| Compound | Symmetry | System | Method | Remark | Mean in-plane stress, positive in tension [GPa] |
|---|---|---|---|---|---|
| GeSi2O6 | C222 | +0.8% biaxial strain in the (001) plane | PBE | - | 0.749 |
| orthorhombic Ag3Sn | - | (001) biaxial strain, ε = +1.2% | PBEsol | - | 1.419 |
| TiCoCu2 | P4mm | (001) biaxial strain, ε = +0.5% | PBE | doubtful | 1.369 |
| In2Ga3Sb5 | I-4m2 | (001) biaxial strain, ε = +2.4% | vdW-DF-cx | - | 1.434 |
| WMoO6 | Pmm2 | (001) biaxial strain, ε = +2.4% | PBE | - | 9.850 |
| MoAg | Cmmm | (100) biaxial strain, ε = -1% | PBE | doubtful | -0.297 |
| alpha-Si3N4 | - | under biaxial strain of +2.4% in the (0001) plane, other dimensions fixed | PBE | - | 11.89 |
| GeSi5 | Cm | (001) biaxial strain, ε = +2.4% | r²SCAN | - | 4.490 |
| wurtzite GaN | P63mc | +1.5% biaxial strain in the (11-20) plane | PBEsol | doubtful | 5.866 |
| In5GaBi6 | P-4m2 | +1.5% biaxial strain in the (100) plane | PBEsol | - | 0.798 |
| beta-Ge3N4 | - | (0001) biaxial strain, ε = +1% | PBE | - | 3.791 |
| CoPdSbAs | Pmm2 | under biaxial strain of +2.4% in the (001) plane, other dimensions fixed | r²SCAN | - | 6.370 |
| Ge2Ga2Te5 | P-3m1 | (0001) biaxial strain, ε = -1.2% | rVV10 | - | -0.907 |
| K2PbSnO3 | C2 | +2% biaxial strain in the (001) plane | PBE+D3(BJ) | - | 0.929 |
| Cs2AgSbI6 | P4/mmm | under biaxial strain of +3.6% in the (100) plane, other dimensions fixed | PBEsol | - | 1.205 |
| corundum-type In2O3 | R-3c | under biaxial strain of +2% in the (0001) plane, other dimensions fixed | PBEsol | - | 7.921 |